First-principles data

initially bare anatase TiO2(001), after adsorbing 3.1 HCl per nm², 1.28 nm² cell
functional: r²SCAN+rVV10
remark: a rebuilt layer, which a real surface needn't reach; from a provisional projection; the starting surface has a lower form
mean ICOHP per Cl-Ti bond, added Cl with 1 Ti neighbors: -3.95 eV
ICOBI bond index of the Cl–Ti bonds, averaged over added Cl with Ti coordination number 1: 0.77